Calculated properties

crystal, symmetry, functional, result
hexagonal GaTaSe2, No. 187, r²SCAN, Ga 4s partial density of states at the Fermi level per eV per Ga atom 0.092; Ga 4p partial density of states at the Fermi level per eV per Ga atom 0.35; Ta 5d partial density of states at the Fermi level per eV per Ta atom 0.75; Se 4p partial density of states at the Fermi level per eV per Se atom 0.13
Sr2CuZn6Al, R-3m, r²SCAN, Sr 4d partial density of states at the Fermi level per eV per Sr atom 0.82; Cu 3d partial density of states at the Fermi level per eV per Cu atom 0.077; Zn 3d partial density of states at the Fermi level per eV per Zn atom 0.010; Al 3p partial density of states at the Fermi level per eV per Al atom 0.54
Sc5Co2As, I4/mcm, r²SCAN, Sc 3d partial density of states at the Fermi level per eV per Sc atom 0.84; Co 3d partial density of states at the Fermi level per eV per Co atom 0.57; As 4s partial density of states at the Fermi level per eV per As atom 0.011; As 4p partial density of states at the Fermi level per eV per As atom 0.072
orthorhombic AgF, No. 59, r²SCAN, Ag 4d partial density of states at the Fermi level per eV per Ag atom 0.081; F 2p partial density of states at the Fermi level per eV per F atom 0.040
orthorhombic HoPt2Si, No. 62, r²SCAN, Ho 5d partial density of states at the Fermi level per eV per Ho atom 0.46; Pt 5d partial density of states at the Fermi level per eV per Pt atom 0.16; Si 3p partial density of states at the Fermi level per eV per Si atom 0.26
hexagonal La3Pd2In3, No. 189, r²SCAN, La 5d partial density of states at the Fermi level per eV per La atom 0.85; La 4f partial density of states at the Fermi level per eV per La atom 0.12; Pd 4d partial density of states at the Fermi level per eV per Pd atom 0.14; In 5s partial density of states at the Fermi level per eV per In atom 0.041; In 5p partial density of states at the Fermi level per eV per In atom 0.64
cubic Cu12As4S13, No. 217, r²SCAN, Cu 3d partial density of states at the Fermi level per eV per Cu atom 0.69; As 4s partial density of states at the Fermi level per eV per As atom 0.010; As 4p partial density of states at the Fermi level per eV per As atom 0.13; S 3p partial density of states at the Fermi level per eV per S atom 0.59
orthorhombic Rh2CuSn2, No. 51, r²SCAN, Rh 4d partial density of states at the Fermi level per eV per Rh atom 0.60; Cu 3d partial density of states at the Fermi level per eV per Cu atom 0.089; Sn 5s partial density of states at the Fermi level per eV per Sn atom 0.044; Sn 5p partial density of states at the Fermi level per eV per Sn atom 0.34
CaY5Al3, P63/mcm, r²SCAN, Ca 3d partial density of states at the Fermi level per eV per Ca atom 0.21; Y 4d partial density of states at the Fermi level per eV per Y atom 0.97; Al 3p partial density of states at the Fermi level per eV per Al atom 0.25
rhombohedral K4Pu3ZrSe8, No. 166, r2SCAN+rVV10, Pu 6d partial density of states at the Fermi level per eV per Pu atom 0.27; Pu 5f partial density of states at the Fermi level per eV per Pu atom 2.05; Zr 4d partial density of states at the Fermi level per eV per Zr atom 1.15; Se 4p partial density of states at the Fermi level per eV per Se atom 0.045
tetragonal La5Sn2NTe, No. 123, r2SCAN+rVV10, La 5d partial density of states at the Fermi level per eV per La atom 1.23; La 4f partial density of states at the Fermi level per eV per La atom 0.13; Sn 5s partial density of states at the Fermi level per eV per Sn atom 0.007; Sn 5p partial density of states at the Fermi level per eV per Sn atom 0.27; N 2p partial density of states at the Fermi level per eV per N atom 0.043; Te 5s partial density of states at the Fermi level per eV per Te atom 0.001
orthorhombic Ta3Mo, No. 71, r²SCAN, Ta 5d partial density of states at the Fermi level per eV per Ta atom 0.80; Mo 4d partial density of states at the Fermi level per eV per Mo atom 0.59
BaMg3Sn2, C2/m, r²SCAN, Ba 5d partial density of states at the Fermi level per eV per Ba atom 0.22; Sn 5s partial density of states at the Fermi level per eV per Sn atom 0.032; Sn 5p partial density of states at the Fermi level per eV per Sn atom 0.26
Sc7Sn3, Immm, r²SCAN, Sc 3d partial density of states at the Fermi level per eV per Sc atom 0.82; Sn 5s partial density of states at the Fermi level per eV per Sn atom 0.005; Sn 5p partial density of states at the Fermi level per eV per Sn atom 0.11
MgTi2Pt4Zn, R-3m, r²SCAN, Ti 3d partial density of states at the Fermi level per eV per Ti atom 1.18; Pt 5d partial density of states at the Fermi level per eV per Pt atom 0.40; Zn 3d partial density of states at the Fermi level per eV per Zn atom 0.006
hexagonal Sr2Rh9B6, No. 191, r²SCAN, Sr 4d partial density of states at the Fermi level per eV per Sr atom 0.061; Rh 4d partial density of states at the Fermi level per eV per Rh atom 0.29; B 2p partial density of states at the Fermi level per eV per B atom 0.13
NiPdAuZn, F-43m, r²SCAN, Ni 3d partial density of states at the Fermi level per eV per Ni atom 1.04; Pd 4d partial density of states at the Fermi level per eV per Pd atom 0.29; Au 5d partial density of states at the Fermi level per eV per Au atom 0.10; Zn 3d partial density of states at the Fermi level per eV per Zn atom 0.006
RaHg5, P6/mmm, r²SCAN, Ra 6d partial density of states at the Fermi level per eV per Ra atom 0.51; Hg 5d partial density of states at the Fermi level per eV per Hg atom 0.005
monoclinic AuSbSe, No. 6, r²SCAN, Au 5d partial density of states at the Fermi level per eV per Au atom 0.11; Sb 5s partial density of states at the Fermi level per eV per Sb atom 0.036; Sb 5p partial density of states at the Fermi level per eV per Sb atom 0.43; Se 4p partial density of states at the Fermi level per eV per Se atom 0.24
tetragonal V3Ru2Rh, No. 123, r²SCAN, V 3d partial density of states at the Fermi level per eV per V atom 1.41; Ru 4d partial density of states at the Fermi level per eV per Ru atom 0.68; Rh 4d partial density of states at the Fermi level per eV per Rh atom 0.55
cubic Ca4Pd7Au6, No. 229, r²SCAN, Ca 3d partial density of states at the Fermi level per eV per Ca atom 0.15; Pd 4d partial density of states at the Fermi level per eV per Pd atom 0.15; Au 5d partial density of states at the Fermi level per eV per Au atom 0.056
rhombohedral Ca3Au4Bi, No. 166, r²SCAN, Ca 3d partial density of states at the Fermi level per eV per Ca atom 0.31; Au 5d partial density of states at the Fermi level per eV per Au atom 0.053; Bi 6s partial density of states at the Fermi level per eV per Bi atom 0.038; Bi 6p partial density of states at the Fermi level per eV per Bi atom 0.81
rhombohedral Sc2Fe3Ga, No. 166, r²SCAN, Sc 3d partial density of states at the Fermi level per eV per Sc atom 0.47; Fe 3d partial density of states at the Fermi level per eV per Fe atom 0.60; Ga 4s partial density of states at the Fermi level per eV per Ga atom 0.051; Ga 4p partial density of states at the Fermi level per eV per Ga atom 0.22
rhombohedral Sc8C4N, No. 166, r²SCAN, Sc 3d partial density of states at the Fermi level per eV per Sc atom 0.25; C 2p partial density of states at the Fermi level per eV per C atom 0.051; N 2p partial density of states at the Fermi level per eV per N atom 0.022
monoclinic TlPbGeTe3, No. 11, r2SCAN+rVV10, Tl 6s partial density of states at the Fermi level per eV per Tl atom 0.009; Tl 6p partial density of states at the Fermi level per eV per Tl atom 0.035; Pb 6s partial density of states at the Fermi level per eV per Pb atom 0.034; Pb 6p partial density of states at the Fermi level per eV per Pb atom 0.026; Ge 4s partial density of states at the Fermi level per eV per Ge atom 0.13; Ge 4p partial density of states at the Fermi level per eV per Ge atom 0.097
monoclinic Pd2ZnAl6, No. 12, r²SCAN, Pd 4d partial density of states at the Fermi level per eV per Pd atom 0.18; Zn 3d partial density of states at the Fermi level per eV per Zn atom 0.015; Al 3p partial density of states at the Fermi level per eV per Al atom 0.20
monoclinic YAg5, No. 12, r²SCAN, Y 4d partial density of states at the Fermi level per eV per Y atom 1.03; Ag 4d partial density of states at the Fermi level per eV per Ag atom 0.051
monoclinic Sc3Hf2, No. 15, r²SCAN, Sc 3d partial density of states at the Fermi level per eV per Sc atom 1.14; Hf 5d partial density of states at the Fermi level per eV per Hf atom 1.15
tetragonal Sr2Pd3CuGa4, No. 115, r²SCAN, Sr 4d partial density of states at the Fermi level per eV per Sr atom 0.47; Pd 4d partial density of states at the Fermi level per eV per Pd atom 0.22; Cu 3d partial density of states at the Fermi level per eV per Cu atom 0.11; Ga 4s partial density of states at the Fermi level per eV per Ga atom 0.066; Ga 4p partial density of states at the Fermi level per eV per Ga atom 0.59
Mg14HfAl, Amm2, r²SCAN, Hf 5d partial density of states at the Fermi level per eV per Hf atom 1.57; Al 3p partial density of states at the Fermi level per eV per Al atom 0.33
tetragonal TiPd2Pt, No. 123, r²SCAN, Ti 3d partial density of states at the Fermi level per eV per Ti atom 0.61; Pd 4d partial density of states at the Fermi level per eV per Pd atom 0.058; Pt 5d partial density of states at the Fermi level per eV per Pt atom 0.052
tetragonal Y3Co2Au, No. 123, r²SCAN, Y 4d partial density of states at the Fermi level per eV per Y atom 0.46; Co 3d partial density of states at the Fermi level per eV per Co atom 0.19; Au 5d partial density of states at the Fermi level per eV per Au atom 0.079